| Formula | Symmetry | Case | Functional | a-axis lattice constant [Å] | Length of lattice vector c [Å] | Doped-site bond distance d$_{avg}$, averaged over the 4 nearest neighbours [Å] | Change in cell volume per atom [%] |
|---|---|---|---|---|---|---|---|
| LaCoC | P4$_{2}$/mmc | Sr on the La site (Sr$_{\mathrm{La}}$), 1 in 8 | PBEsol | 3.618 | 7.663 | 2.669 | 0.289 |